Compound; Case; Method; Remark; Result
amorphous Ta2O5 with 4.7 OH per nm²; "surface Ta atom (bonded to 5 O, and to O of the adsorbate; 1.9 Å below the adsorbate-free surface's top heavy atom) beside reacted acetic acid (split into C2H3O2 (on Ta) and H (on O)), coverage 0.79 per nm²"; HSE06 ΔSCF on r2SCAN+rVV10 geometries; "its lab check passed, but had no case like this; one small patch, and a learned potential made the glass; the surface is metastable, as it has a lower form; its calibration, in a metal, may not carry over; other products may be lower; less sure for a transition metal in a compound"; Ta 4f7/2 core ionization energy (relative to the vacuum level of the surface with no adsorbate, calibrated using one experimental peak) 31.29 eV
structurally distorted (100)-oriented cubic TaN with a bare surface; "surface Ta atom (bonded to 5 N, and to F of the adsorbate; 0.5 Å below the adsorbate-free surface's top heavy atom) beside reacted CF (split into C (on N and Ta) and F (on Ta)), surface concentration Γ = 0.65 nm⁻²"; r2SCAN ΔSCF on r2SCAN+rVV10 geometries; "its lab check passed, but had no case like this; the thin slab distorts; the surface is metastable, as it has a lower form; the slab is probably too thin, so it may be 0.4 eV off; its calibration, in a metal, may not carry over; other products may be lower"; Ta 4f7/2 core-level binding energy (CLBE, Fermi-level reference, aligned to one measured peak) 24.39 eV